We ran HSE06 on the Sc(Sn) defect in tetragonal rutile SnO₂ (charge +1, spin 1, about C2v symmetry, nucleus: Sc with 6 O at 2.01 to 2.27 Å, part of the defect, 2.27 Å from the atom with the most spin) (remark: transition-metal guests' couplings missed their lab check) and found that its ⁴⁵Sc isotropic hfc constant is -10.7 MHz and its axial ⁴⁵Sc HFC parameter b (A_∥ = A_iso + 2b) is -0.24 MHz.
We ran r2SCAN on HSE06 geometries on P(C)-Sc(Si) in 4H-SiC (P6₃mc) (4H polytype, charge +1, spin 1/2, on the quasi-cubic site of C and the quasi-cubic site of Si, about Cs symmetry, nucleus: Sc with 4 C at 2.07 to 2.37 Å and 1 P at 2.43 Å, part of the defect, 2.14 Å from the atom with the most spin) (remark: transition-metal guests' couplings missed their lab check) and found that its ⁴⁵Sc isotropic hfc constant is 50.9 MHz and its axial ⁴⁵Sc HFC parameter b (A_∥ = A_iso + 2b) is 31.3 MHz.
When Al(Hf)-Sc(Hf) in ferroelectric orthorhombic HfO₂ (charge -1, spin 1/2, about C1 symmetry, nucleus: Sc with 7 O at 2.04 to 2.57 Å, part of the defect, 2.57 Å from the atom with the most spin) is calculated with r2SCAN on HSE06 geometries (remark: transition-metal guests' couplings missed their lab check; this charge is never the stable one; the electron may be partly the host's own), the ⁴⁵Sc isotropic hfc constant is -5.73 MHz and the axial ⁴⁵Sc HFC parameter b (A_∥ = A_iso + 2b) is 1.17 MHz.
When Sc on Hf's site next to Y on Zr's site in HfZrO4 (Pc) (polar orthorhombic phase, Hf and Zr in alternate (001) planes, charge -1, spin 1/2, about C1 symmetry, nucleus: Sc with 7 O at 2.11 to 2.33 Å, part of the defect, 2.12 Å from the atom with the most spin) is calculated with DD-PBE0 on HSE06 geometries (remark: transition-metal guests' couplings missed their lab check; this charge is never the stable one), the ⁴⁵Sc isotropic hfc constant is -14.4 MHz and the axial ⁴⁵Sc HFC parameter b (A_∥ = A_iso + 2b) is 0.24 MHz.